DFT results

ωB97M-V//ωB97X-D3(BJ) gives the gas-phase dissociation AlH2(NEt2)⁻ → AlH(NEt2)⁻ + H (remark: not checked against measurements; the ion is at best metastable) a dissociation energy (T = 0 K) of 2.42 eV.